* In2CuPS2 (P-4m2), temperature: 300: Boltzmann equation in PET-MAD, on a structure that the potential relaxed and DFT didn't mean LTC at 300 K (phonon Boltzmann equation, machine-learned force field) 7.91 W m⁻¹ K⁻¹, phonon thermal conductivity in the direction of highest conductivity at 300 K from Boltzmann transport calculations with an ML potential 8.78 W m⁻¹ K⁻¹, κL along the lowest-κ direction at 300 K (MLIP, BTE) 6.19 W m⁻¹ K⁻¹, ratio of κL along the most conductive direction to that along the least conductive at 300 K (Boltzmann transport, ML interatomic potential) 1.42, average isotopically pure lattice thermal conductivity at 300 K (BTE, machine-learning potential) 7.95 W m⁻¹ K⁻¹, mean frequency-normalised phonon linewidth at 300 K from MLIP-based Boltzmann transport 1.79 %
* CuLiO2 (C2/m), temperature: 300: Boltzmann equation in r2SCAN+U average lattice thermal conductivity at 300 K from the Boltzmann transport equation with r2SCAN+U 15.46 W m⁻¹ K⁻¹, smallest principal value of the r2SCAN+U lattice thermal conductivity tensor at 300 K 5.65 W m⁻¹ K⁻¹, r2SCAN+U anisotropy ratio (max/min) of the lattice thermal conductivity at 300 K 5.8, mode-averaged phonon linewidth normalized by frequency at 300 K in r2SCAN with a Hubbard U correction 3.6 %, wave-like tunneling fraction of the lattice thermal conductivity at 300 K from the Boltzmann transport equation with r2SCAN+U 2.05 %
* ordered Hg0.5Cd1.5InAsS2 (P1): hybrid DFT (HSE06) calculated bandgap energy 1.26 eV
* Be3MgSe4 (I-42m): hybrid DFT (HSE06) calculated bandgap energy 3.51 eV
* (101) GaFe surface (P4/mmm): DFT (r2SCAN) vacuum work function 4.62 eV
* ordered Zr0.25Ti0.75O2 (P2): r2SCANh, of the electrons alone, at long wavelengths linear birefringence 0.185, refractive index 2.376
* SrPtO3 (Cmcm): DD-RSH-CAM with spin-orbit coupling calculated bandgap energy 3.58 eV
* ZnNi4Co3 (I4/mmm): DFT (r2SCAN) maximum magnetic moment on an individual atom 2.06 μ_B, saturation magnetisation μ_0M_s 1.08 T, abs((N_↑ − N_↓)/(N_↑ + N_↓)) at EF 55 %, energetic preference for ferromagnetism over the lowest-lying alternative ordering 92 meV per magnetic atom